Computed values

When MgHgZnSe3 [Cm, no. 8] is calculated with PET-OMAD-S (machine-learned potential), the shear modulus (Hill average) is 16.53 GPa, the Young's modulus (Hill average) is 44.82 GPa, the Poisson's ratio (Hill average) is 0.356, the longitudinal speed of sound in a polycrystal is 3.602 km/s, the transverse speed of sound in a polycrystal is 1.703 km/s and the elastic Debye temperature is 193.6 K.
When VAg3Cu2 [P4/mmm, no. 123] is calculated with PET-MAD-S 1.6 (machine-learned potential) (remark: not the ground state), the shear modulus (Hill average) is 43.74 GPa, the Young's modulus (Hill average) is 117.3 GPa, the elastic constant C11 is 210.2 GPa, the elastic constant C12 is 70.58 GPa, the elastic constant C13 is 99.97 GPa and the elastic constant C33 is 153.8 GPa.
We ran HISS+SOC on CsKAg2O4 [C2, no. 5] and found that its shear modulus (Hill average) is 8.41 GPa, its Young's modulus (Hill average) is 22.24 GPa, its highest zone-centre vibration of the computed cell is 644.9 cm⁻¹, its energy of mixing from CsAgO2 and KAgO2 in the C2/c structure is 15.24 meV/atom, its Poisson's ratio (Hill average) is 0.323 and its longitudinal speed of sound in a polycrystal is 2.822 km/s.
We ran PET-OMAD-S (machine-learned potential) on LiVPd2 [P4/mmm, no. 123] and found that its shear modulus (Hill average) is 58.98 GPa, its Young's modulus (Hill average) is 147.6 GPa, its elastic constant C11 is 224.8 GPa, its elastic constant C12 is 64.69 GPa, its elastic constant C13 is 69.92 GPa and its elastic constant C33 is 99.49 GPa.
We ran MACE-MPA-0 (machine-learned potential) on LaHgO6I [P312, no. 149] and found that its shear modulus (Hill average) is 25.63 GPa, its Young's modulus (Hill average) is 70.61 GPa, its elastic constant C11 is 154.2 GPa, its elastic constant C12 is 111.9 GPa, its elastic constant C13 is 65.10 GPa and its elastic constant C33 is 108.5 GPa.
We ran PET-MAD-S 1.6 (machine-learned potential) on Y4Zr4Pb3Sb [I4mm] and found that its shear modulus (Hill average) is 36.39 GPa, its Young's modulus (Hill average) is 91.70 GPa, its highest zone-centre vibration of the computed cell is 203.0 cm⁻¹, its energy of mixing from YZrPb and YZrSb in the P4/nmm structure is 5.493 meV/atom, its Poisson's ratio (Hill average) is 0.260 and its longitudinal speed of sound in a polycrystal is 3.850 km/s.
We ran SevenNet-0 (machine-learned potential) on In5NAs3Sb [R3m, no. 160] and found that its shear modulus (Hill average) is 12.61 GPa, its Young's modulus (Hill average) is 34.76 GPa, its elastic constant C11 is 64.93 GPa, its elastic constant C12 is 43.39 GPa, its elastic constant C13 is 32.66 GPa and its elastic constant C33 is 79.47 GPa.
When Al3NiPt4 [I4/mmm, no. 139] is calculated with EAM (force field) (remark: doubtful: it relaxed to a cell whose proportions differ from the given one's by over 8%), the shear modulus (Hill average) is 61.00 GPa, the Young's modulus (Hill average) is 166.6 GPa, the highest zone-centre vibration of the computed cell is 329.8 cm⁻¹, the Poisson's ratio (Hill average) is 0.365, the longitudinal speed of sound in a polycrystal is 4.671 km/s and the transverse speed of sound in a polycrystal is 2.152 km/s.
When NiAgCu3 [R3m, no. 160] is calculated with EAM (force field), the shear modulus (Hill average) is 28.36 GPa, the Young's modulus (Hill average) is 78.78 GPa, the elastic constant C11 is 157.9 GPa, the elastic constant C12 is 92.99 GPa, the elastic constant C13 is 87.25 GPa and the elastic constant C33 is 220.5 GPa.
We ran GFN1-xTB (tight binding) on GeGa2O4 [Ama2, no. 40] and found that its shear modulus (Hill average) is 28.26 GPa, its Young's modulus (Hill average) is 72.39 GPa, its Poisson's ratio (Hill average) is 0.281, its longitudinal speed of sound in a polycrystal is 4.705 km/s, its transverse speed of sound in a polycrystal is 2.596 km/s and its elastic Debye temperature is 344.6 K.
When Ag2CdGeSe2Te2 [C2, no. 5] is calculated with PET-MAD-S 1.6 (machine-learned potential), the shear modulus (Hill average) is 12.98 GPa, the Young's modulus (Hill average) is 35.46 GPa, the Poisson's ratio (Hill average) is 0.366, the longitudinal speed of sound in a polycrystal is 3.257 km/s, the transverse speed of sound in a polycrystal is 1.498 km/s and the elastic Debye temperature is 163.2 K.
We ran PET-MAD-S 1.6 (machine-learned potential) on Zn4STe3 [P3m1] and found that its shear modulus (Hill average) is 25.97 GPa, its Young's modulus (Hill average) is 66.77 GPa, its elastic constant C11 is 87.30 GPa, its elastic constant C12 is 36.24 GPa, its elastic constant C13 is 28.98 GPa and its elastic constant C33 is 104.6 GPa.
When In2AlGaTe6 [P1, no. 1] is calculated with PET-MAD-S 1.6 (machine-learned potential), the shear modulus (Hill average) is 15.16 GPa, the Young's modulus (Hill average) is 37.31 GPa, the Poisson's ratio (Hill average) is 0.230, the longitudinal speed of sound in a polycrystal is 2.868 km/s, the transverse speed of sound in a polycrystal is 1.698 km/s and the elastic Debye temperature is 172.1 K.
When Cd2Zn2STe3 [Pmm2, no. 25] is calculated with Stillinger-Weber (force field), the shear modulus (Hill average) is 22.15 GPa, the Young's modulus (Hill average) is 58.15 GPa, the Poisson's ratio (Hill average) is 0.313, the longitudinal speed of sound in a polycrystal is 3.816 km/s, the transverse speed of sound in a polycrystal is 1.992 km/s and the elastic Debye temperature is 216.9 K.
We ran MACE-MPA-0 (machine-learned potential) on ZnHgC4N4Se3S [P1] (remark: doubtful: it relaxed to a cell whose proportions differ from the given one's by over 8%) and found that its shear modulus (Hill average) is 2.79 GPa, its Young's modulus (Hill average) is 7.47 GPa, its Poisson's ratio (Hill average) is 0.341, its longitudinal speed of sound in a polycrystal is 1.951 km/s, its transverse speed of sound in a polycrystal is 0.958 km/s and its elastic Debye temperature is 109.6 K.
We ran PBE0-1/3 on magnesium gallium oxide [Cmcm, no. 63] and found that its shear modulus (Hill average) is 97.35 GPa, its Young's modulus (Hill average) is 253.1 GPa, its highest zone-centre vibration of the computed cell is 743.8 cm⁻¹, its Poisson's ratio (Hill average) is 0.300, its longitudinal speed of sound in a polycrystal is 7.636 km/s and its transverse speed of sound in a polycrystal is 4.081 km/s.